Simulation summary

[r2SCAN ΔSCF on r2SCAN+rVV10 geometries] adsorbate-free wurtzite-type ZnO(10-10), C atom (in C2H6N; bonded to 3 H and N; one of 2 alike) of the adsorbed product of the step Sn(NMe2)4 → Sn(NMe2)3* + NMe2*, adsorption density 0.75 nm⁻² (remark: not checked against measurements; the product may have lower forms): C 1s XPS peak shift in binding energy, referenced to the C site bonded to 3 H and N in the gas-phase TDMASn precursor = -0.86 eV, C 1s BE shift (initial-state only, vs. C bound to 3 H and N in TDMASn gas) = 0.32 eV, final-state contribution to the C 1s core-level shift vs. C bonded to 3 H and N in gas-phase Sn(NMe2)4 = -1.18 eV
[ωB97X-D3(BJ)] gas-phase insertion Ru(CH3)Cp(CO)2 + SiCl2 → Ru(SiCl2CH3)Cp(CO)2: Ru···C separation in the product after cleavage of this bond = 3.62 Å, Mayer bond order of the broken Ru-C bond in the product = 0.00, newly formed Ru–Si bond distance in the product = 2.32 Å, BO_Mayer(Ru–Si) of the new bond in the product = 0.90, newly formed Si–C bond distance in the product = 1.86 Å, BO_Mayer(Si–C) of the new bond in the product = 1.18
[r2SCAN+rVV10//rev-vdW-DF2] conversion of adsorbed CH3CH(CH3)OH to adsorbed CH3CH(CH3)O plus adsorbed hydrogen on Ir(111) covered beforehand by 1.9 hfac per nm², 1.61 nm² cell, hfac: hexafluoroacetylacetonate (remark: the same calculation in rev-vdW-DF2 missed its lab check on clean surfaces' barriers; the clean surface's cell may differ in width): ETS(covered) − ETS(clean), both relative to the gas phase = -0.01 eV
[RPBE on rescaled rev-vdW-DF2 geometries] outdiffusion of atomic oxygen at the nickel/silicon-terminated NiSi(010) surface, axes b < a < c, weakest-bound atom of a 10.4 O atoms/nm² adlayer (6 per cell), rest left on the surface, from its most stable site within 2.15 Å below the surface to its most stable surface site (remark: not checked against measurements; a whole plane shifted sideways, so it may depend on the slab's size; metastable, as a structure with another adatom moved lies lower): zero-point-exclusive overall barrier height = 1.01 eV
[LAK on r2SCAN geometries] amorphous InGaZnO_x (In/Ga/Zn molar ratio 1/4/1), Zn atom (neighbours O at 1.96, 2.04, 2.04, 2.07 and 2.25 Å; nearest metal Ga at 3.03 Å; 3.2 Å from the defect) at an O vacancy (charge +2; the missing O was bonded to 1 In, 2 Ga and 1 Zn; nearest metals In at 2.4 Å, Ga at 2.5 Å, Zn at 2.7 Å, Ga at 2.8 Å and Zn at 3.2 Å) (remark: such values missed their lab check; a learned potential made the glass; includes a lasting rearrangement of the glass): ⁶⁷Zn C_Q = -11.2 MHz, EFG asymmetry parameter η = 0.47
[LC-ωPBE-D3(BJ)/SMD//B3LYP-D4] the aqueous cleavage of the Mo-O bond of MoO2(OH)-OMoO2OH (a cluster model of MoO3) by HF2⁻ with NH4⁺, 3 further explicit waters, etchant at 1 mol/L, its parts already together, a path on which the metal first binds the new group (remark: this method missed its lab check; a lower path may exist; the metal has fewer neighbors than in many solids, so may react far more easily than its film; the metal may hold too few waters; ωB97M-V's barriers on metals are below measured ones; forms with a further bridge, which can be much lower, were left out): Gibbs free energy barrier at 25 °C (largest rise from the reactants or any preceding minimum) = 41.9 kJ mol⁻¹, log10 of the per-bond transition state theory rate in s⁻¹ at 25 °C with 1 M preformed etchant complex = 5.5
[DD-PBE0 on HSE06 geometries] monoclinic HfO2 (space group P21/c), Tc on Hf's site, charge +2, spin 1/2, about C1 symmetry, nucleus: O with 1 Tc at 1.82 Å and 2 Hf at 2.24 to 2.25 Å, 1.82 Å from the atom with the most spin: ¹⁷O A_iso = 1.75 MHz, A_dip(¹⁷O) (A∥ = A_iso + 2A_dip) = -11.9 MHz, ¹⁷O quadrupole coupling constant = 5.10 MHz, Voronoi atomic spin population ρ = 0.025 electrons
[HSE] N on O's site with added H near the interface of amorphous Al2O3 on amorphous InGa3Zn2O8, 2.5 Å into the amorphous InGa3Zn2O8 from interface 1 (remark: one site in one model; includes a wider rearrangement of the stack; an unsure charge correction; the passivant doesn't stay bonded at the defect; not checked against measurements): dissociation energy for release of a free H atom, defect charge q = +5 in both initial and final states = 3.48 eV, dissociation energy for release of a free H atom, defect charge q = +4 in both initial and final states = 4.14 eV, dissociation energy for release of a free H atom, defect charge q = +3 in both initial and final states = 4.06 eV, dissociation energy for release of a free H atom, defect charge q = +2 in both initial and final states = 3.58 eV, binding energy Eb referenced to an isolated H atom, positive for a bound state, for the Fermi level at the valence band maximum of amorphous InGa3Zn2O8 = 5.63 eV, energy gain on capture of a free H atom (positive if bound), Fermi level at the centre of the a-InGa3Zn2O8 gap = 4.20 eV
[PBEsol on r2SCAN geometries] Ni3Si (nickel silicide) (space group Pm-3m), Mo_Si (remark: not checked against measurements): heat of solution of molybdenum (references: bulk Mo and bulk Si) = 2.07 eV
[LDA] ZrO2:(Y,V) in the polar Pca2₁ phase, on 6.25% and 6.25% of cation sites respectively, fully relaxed (zero stress), one Zr28Y2V2O64 SQS realization, single ferroelectric domain, Voigt axes 1 ∥ long lattice vector and 3 ∥ P counted from fluorite (remark: not checked against measurements): elastic modulus C44 = 71 GPa, elastic modulus C55 = 66 GPa, elastic modulus C66 = 93 GPa
[LAK on r2SCAN geometries] amorphous In-Ga-O with In:Ga = 3:1, In atom (bonded to 5 O; 3.11 Å from the defect) at interstitial H (charge -1; as H on metal; nearest metals Ga at 1.6 Å, In at 2.4 Å, In at 3.1 Å, In at 3.3 Å and Ga at 3.6 Å) (remark: such values missed their lab check, which had only other elements; a learned potential made the glass; usually not the lowest form at this charge; includes a lasting rearrangement of the glass; the sign means little, as η is near 1): ¹¹⁵In quadrupole coupling C_Q (eQV_zz/h) = -204 MHz
[HSE] an O vacancy near the interface of HfSiO4 on Si(001), 0.4 Å into the amorphous HfSiO4 from interface 1, the upper (001) face of Si against HfSiO4, total charge 0, reaction: the O vacancy + H2 → 2 H on its cations (remark: one path at one site in one model; not checked against measurements): energy of the reaction-path starting point relative to the neutral site and H2 at infinite separation = 0.51 eV, transition-state energy relative to the isolated neutral site and gas-phase H2 = 1.39 eV, final-state energy relative to the isolated neutral site and gas-phase H2 = 0.35 eV
[TASK on r2SCAN geometries] Ta-doped MgZnO2 (Pmc2₁), 6.25% Ta_Mg, 1.3×10²¹ cm⁻³, ordered alloy, periodic array of neutral dopants, at the undoped r2SCAN lattice, site symmetry 1, no spin-orbit coupling (remark: not checked against measurements; another form is close in energy, and other methods may prefer it): ΔE_VBM (doped minus undoped, host cores aligned) = -0.037 eV, spectral weight PKm(k) of the valence band edge state = 80 %, proportion of the VBM wavefunction residing on Ta = 0.5 %, host-core-aligned shift of the conduction band minimum (CBM) with doping = 0.247 eV, band-unfolding weight of the CBM state = 66 %, fraction of the conduction band edge state on tantalum = 25 %
[HSE] monoclinic ZrO2, (Hf_Zr + Si_Zr) complex, charge -1, spin 1/2, about C1 symmetry, nucleus: O with 1 Si at 1.66 Å, 1 Hf at 2.12 Å and 1 Zr at 2.22 Å, 1.66 Å from the atom with the most spin: principal component of A(¹⁷O) with the smallest absolute value = -53.5 MHz, intermediate-magnitude principal value of the ¹⁷O hyperfine tensor = -55.0 MHz, largest-magnitude principal value of the ¹⁷O hyperfine tensor = -80.6 MHz, A_iso^core(¹⁷O) = 5.55 MHz
[PW6B95-D3(BJ)//ωB97X-D3(BJ)] gas-phase protolysis MoH2(EtCp)2 + N2H4 → MoH(NH2NH)(EtCp)2 + H2 (remark: the same calculation in ωB97M-V missed its lab check on activation energies): Δ‡H at 298 K (singlet PES, referenced to separated reactants) = 236.9 kJ mol⁻¹
[r2SCAN+rVV10 on rev-vdW-DF2 geometries] bare Au(111), ordered monolayer of the phosphonic acid C4H11O3P (R-PO(OH)2 → RPO3* + H2, R = butyl), 3.92 molecules per nm², 2 per cell (remark: not checked against measurements; without the herringbone reconstruction): reaction energy per molecule relative to the uncoated surface and gas-phase molecules (negative = favorable) = 0.89 eV, bare-substrate work function = 5.30 eV
[PBEsol on rescaled r2SCAN geometries] TaC (space group Fm-3m), free-standing 0.43 nm diameter [111] nanowire, 10 atoms per repeat, as Ta5C5 (remark: this method missed its lab check on elements' work functions; partly reconstructed from the ideal cut; run without spin, though it may be magnetic): workfunction ϕ = 4.20 eV
[G₀W₀@r2SCAN + r2SCAN relaxation energies] YAG (Y3Al5O12) (space group Ia-3d), Re on Y's site (remark: spin-orbit coupling matters here, and is left out; less sure for a partly filled d or f shell; a charge may not be stable; an unsure finite-size correction; the carriers may be the host's own; the host's gap may be too narrow; not converged with the cell's size; not checked against measurements): (4+/3+) defect level above the top of the valence band = 0.23 eV
[PBEsol on r2SCAN geometries] VN (vanadium nitride) (space group P-6m2), vacancy-mediated Sn diffusion, N-site substitutional–vacancy pair, vacancy also on the N site (remark: the same calculation in r2SCAN missed its lab check; a structure wasn't relaxed in its final electronic state; an upper bound): Q at fixed vacancy concentration = 2.92 eV
[PBEsol ΔSCF on r2SCAN+rVV10 geometries] uncovered (111) face of palladium, O atom (bonded to H and C, and to Pd of the surface) of intact adsorbed MeOH, adsorption density 0.95 nm⁻²: O 1s BE (vs. EF, one-point calibration to experiment) = 532.55 eV
[r2SCAN on HSE06 geometries] Ge, Cr_Ge, at the measured lattice, charge 0, spin 1, about Td symmetry, nucleus: Ge with 4 Ge at 2.45 Å, 6.21 Å from the atom with the most spin, mean of 12 alike (remark: may be spin-contaminated; the isotropic part lacks core polarization): isotropic component of the germanium-73 hyperfine tensor = 1.86 MHz, uniaxial part (A∥ − A_iso)/2 of the Ge-73 hyperfine tensor = 0.47 MHz
[HISS] wurtzite GaN (space group P63mc), Li on Ga's site next to interstitial Be, net spin 1 μB at charge +1 and 0 μB at charge 0 (remark: it has rearranged away from the named sites; the same atoms are lower as another defect; this method missed its lab check): (+/0) defect level above the top of the valence band = 0.61 eV, (+/0) defect level below the bottom of the conduction band = 3.45 eV
[rev-vdW-DF2] single Sn-for-Ti substitution 0.2 Å under the mixed Si–Ti termination of Ti5Si3(0001): Sn height above the topmost atoms of the clean surface = 0.02 Å, off-site relaxation distance of tin = 0.30 Å, r(Sn–nearest Si) = 2.78 Å, r(Sn–nearest Ti) = 2.90 Å, net Bader charge of Sn = -0.29 e, largest atomic displacement in the host lattice = 0.35 Å
[r²SCAN] amorphous Ga2O3, O atom (neighbours Ga at 1.84 Å (which has 4 O), Ga at 1.96 Å (4 O), Ga at 2.08 Å (6 O); 2.44 Å from the defect) at interstitial H (charge -1; as H on metal; nearest metals Ga at 1.6 Å, Ga at 1.9 Å, Ga at 2.9 Å, Ga at 3.0 Å and Ga at 3.4 Å) (remark: not checked against measurements; a learned potential made the glass; usually not the lowest form at this charge; includes a lasting rearrangement of the glass; without the cell's charged background, about 0.2 eV higher per unit of positive charge; with the core hole its sign may differ): initial-state O 1s core-level binding energy shift relative to the O average in the defect-free film = -0.63 eV, initial-state chemical shift of the O 1s XPS binding energy from the same atom's defect-free value = -0.63 eV
[HSE] N_O near the a-HfO2/a-InGa3Zn2O8 interface, 0.6 Å from interface 1 in a-InGa3Zn2O8, coordinated by 1 Ga, 1 Hf and 1 Zn (remark: one site in one model; a metastable level; the glass itself may hold the carrier; includes a wider rearrangement of the stack; not converged with the cell's size; this method missed its lab check): +4/+3 CTL referenced to the VBM of amorphous InGa3Zn2O8 = 2.03 eV, thermodynamic transition level (+4/+3), energy below the conduction band minimum of amorphous InGa3Zn2O8 = 0.83 eV, +4/+3 CTL referenced to the VBM of amorphous HfO2 = 1.48 eV, thermodynamic transition level (+4/+3), energy below the conduction band minimum of amorphous HfO2 = 4.07 eV
[r2SCAN+rVV10//rev-vdW-DF2] CH3CHI adsorbed on Ru(0001) with a precoverage of 2.9 PF3 nm⁻², surface cell area 1.02 nm² (remark: the same calculation in rev-vdW-DF2 missed its lab check on clean surfaces; an adsorbed state may be short-lived): formation energy E_f with respect to gaseous CH4, HI and H2 = 1.92 eV, weakening of adsorption relative to the clean surface (positive if weaker) = -0.01 eV
[PBEsol on r2SCAN+rVV10 geometries] short-circuited capacitor of (100)-oriented tetragonal Hf0.5Zr0.5O2 (space group P42/nmc) with (110)-oriented platinum electrodes, 8 cation planes thick, ordered alloy, clamped to the polar phase's lattice, pseudocubic indices, fourfold axis in the plane along the polar phase's long axis, fcc Pt strained to fit the film, abrupt single-domain model (remark: the same calculation in HSE06 missed its lab check; the electrode is strained by up to 5.7%; an electrode reconstructed): electron injection barrier (average of top and bottom contacts) = 1.92 eV, average p-type Schottky barrier height of the two interfaces = 2.25 eV
[HSE] α-Al2O3 (space group R-3c), Cl on O's site next to Si on Al's site, charge -1, spin 1/2, about C1 symmetry, nucleus: O with 3 Al at 1.82 to 1.88 Å and 1 Si at 2.03 Å, 2.03 Å from the atom with the most spin: principal component of A(¹⁷O) with the smallest absolute value = -32.4 MHz, intermediate-magnitude principal value of the ¹⁷O hyperfine tensor = -32.9 MHz, largest-magnitude principal value of the ¹⁷O hyperfine tensor = -58.1 MHz, A_iso^core(¹⁷O) = 5.70 MHz
[DD-r2SCAN] c-In2O3, (V_In + F_i) complex, at the In site with 6 O neighbors (average distance 2.19 Å), spin moment 2 μB in the 0 charge state and 1 μB in the -1 charge state (remark: the same atoms are lower as another defect; one charge is never the lowest (negative U); such values missed their lab check): vertical photoionization energy for electron emission from charge state -1 = 2.51 eV
[PBEsol on r2SCAN geometries] HfC (hafnium carbide) (space group Fm-3m), vacancy-mediated Fe diffusion, at a Hf lattice site with a paired Hf vacancy, rich limits bounded by the pure elements or by spontaneously forming vacancies, no competing compounds included (remark: the same calculation in r2SCAN missed its lab check; a lower path may be missing; diffusion in real samples may be far faster): Hf-rich activation energy for diffusion via equilibrium vacancies = 11.28 eV, C-rich activation energy for diffusion via equilibrium vacancies = 10.06 eV
[ωB97M-V with measured sublimation enthalpies and rev-vdW-DF2's formation energy of the solid] reaction 2 Ni(iPr-amd)2(g) + 6 Al(CH3)2Cl(g) → Ni2Al3(s) + 3 Al(CH3)Cl2(g) + 2 HiPr-amd(g) + 2 CH3CHCH2(g) + 2 CH3CCH(g) + 2 CH3CN(g) + 7/2 C2H2(g) + 2 HCN(g) + 12 H2(g), HiPr-amd: N,N'-diisopropylacetamidine, iPr-amd: N,N'-diisopropylacetamidinate (remark: this method missed its lab check): ΔH_rxn(298 K) = 16.78 eV
[B2GP-PLYP-D3(BJ)//ωB97X-D3(BJ)] the gas-phase dissociative ionization e⁻ + SbCl3(py) → SbCl2(py)⁺ + Cl + 2 e⁻, py: pyridine (remark: not checked against measurements): thermochemical reaction threshold ΔE(0 K) = 9.32 eV